Crystal; Symmetry; Case; lab value; Functional; Calculated bandgap [eV]
BaBiPS4; C2/m; -; -; optB86b-vdW; 0.0
Pb3P2Se6; P-3; uniaxial strain ∥ [1-100]: +2%; -; GLLB-SC; 1.5
Sc2Ti2O7; Fd-3m; at a pressure of 8 GPa; -; r2SCAN meta-GGA; 2.8
MgSiO3 post-perovskite; Cmcm; -; MgSiO3 (enstatite, Pbca): band gap = 8.8 eV (300 K, normal-incidence specular reflectance); DD-RSH-CAM; 9.0